We ran r2SCAN+rVV10 on K2CuFeI6 [P21/c] and found that its volumetric mass density is 4.73 g/cc and its cohesive energy of the solid is 2.74 eV per atom.